DFT results

Task: estimate the PBEsol result for Cs$_6$Na$_3$Ir$_3$OCl$_{17}$ in P1 (remark: doubtful).
Answer: calculated widest gap near the Fermi level 1.020 eV

Q: What does PBEsol give for In at the Sn position (In$_{\mathrm{Sn}}$) (site 2 of 4) in Au$_5$GaSn$_4$ in P1 (1 in 12)?
A: The density of states within about 0.4 eV of the Fermi level is 0.376 states/eV per atom.

Task: estimate the HSE06 result for CoPdPt2Cu10 in Pm.
Answer: density of states within about 0.4 eV of the Fermi level 0.268 states/eV per atom, spin polarisation near the Fermi level -7.51 % and largest spin moment on one atom 2.307 μB

Q: What does r2SCAN give for TaCrGaC in P-6m2?
A: The density of states within about 0.4 eV of the Fermi level is 0.408 states/eV per atom, the spin polarisation near the Fermi level is 27.72 % and the largest spin moment on one atom is 1.917 μB.

Q: What does PET-OMAD-S+D3(BJ) (machine-learned potential) give for a (100)-oriented ordered Ga$_{0.5}$Al$_{0.5}$P surface in C2/m (19.3 Å film)?
A: The surface energy is 0.82 J/m2.

Q: What does HSE06 give for Sc$_4$C$_3$ in I-43d?
A: The calculated widest gap near the Fermi level is 1.049 eV and the calculated gap between filled and empty levels is 1.049 eV.

Task: estimate the r2SCAN result for ordered Mg$_{0.75}$Hg$_{0.25}$Te$_{0.5}$Se$_{0.5}$ in Cmm2.
Answer: volume 30.4 Å³/atom

Task: estimate the r2SCAN result for Hg$_4$Ag$_2$Pd$_3$ in Fmm2.
Answer: volume 18.3 Å³/atom

Q: What does MGGAC give for ThNiAl in P-62m?
A: The density of states within about 0.2 eV of the Fermi level is 0.391 states/eV per atom.

Task: estimate the HSE06 result for a (100)-oriented ordered Ga$_{0.8}$Al$_{0.2}$Sb surface in I-4 (19.4 Å film).
Answer: electron affinity 3.88 eV

Task: estimate the HSE06 result for ZrGaSe in P4/nmm (remark: doubtful: it includes the strain energy of another functional's geometry).
Answer: energy of formation -1.08 eV/atom

Q: What does HSEsol give for a (100)-oriented AcHO$_2$ surface in P2$_1$/m (13.0 Å film)?
A: The electron affinity is 1.11 eV.

Task: estimate the HSE06 result for a neutral vacant Al site (Va$_{\mathrm{Al}}$) (13-fold site) in Ti$_6$Ru$_7$Al$_{16}$ in Fm-3m (29-atom cell).
Answer: density of states within about 0.4 eV of the Fermi level 0.397 states/eV per atom

Q: What does PBEsol give for the (10-11) surface of Ta6Ni7 in R-3m (12.3 Å film)?
A: The density of states within about 0.2 eV of the Fermi level is 1.036 states/eV per atom.

Task: estimate the r2SCAN result for HfSnS$_2$ in R-3m.
Answer: energy of formation -1.23 eV/atom

Task: estimate the AM05 result for a (110)-oriented CuPtSb surface in F-43m (10.7 Å film) (remark: doubtful: it includes the strain energy of another functional's geometry).
Answer: surface energy 1.07 J/m2

Task: estimate the r2SCAN result for a (100)-oriented PdNi$_4$ surface in I4/mmm (8.9 Å film).
Answer: work function 4.37 eV

Task: estimate the r2SCAN result for the (101) surface of Rb2TeCl6 in I4/m (11.8 Å film).
Answer: electron affinity 3.42 eV

Q: What does PBEsol give for a (110)-oriented ScAg$_2$Zn surface in P4mm (9.4 Å film)?
A: The surface energy is 1.09 J/m2.

Task: estimate the HSE06 result for EuI2 in P21/c.
Answer: largest spin moment on one atom 6.982 μB

Q: What does PBEsol give for a (001)-oriented La$_3$Pt$_3$P$_2$ surface in Cmcm (7.7 Å film)?
A: The work function is 3.88 eV.

Task: estimate the AM05 result for Zr$_4$Ta$_2$Si$_5$ in C2/m.
Answer: density of states within about 0.4 eV of the Fermi level 0.459 states/eV per atom

Q: What does LDA give for a neutral As-on-Sb antisite defect (As$_{\mathrm{Sb}}$) in ordered AlP$_{0.4}$As$_{0.2}$Sb$_{0.4}$ in Imm2 (70-atom cell)?
A: The calculated widest gap near the Fermi level is 0.788 eV and the calculated gap between filled and empty levels is 0.788 eV.

Task: estimate the r2SCAN result for TaMoN2 in P-3m1.
Answer: lattice constant a 2.885 Å, lattice constant c 5.775 Å, density 12.16 g/cm³, mean distance to the nearest neighbour 2.203 Å and shortest distance between two atoms 2.202 Å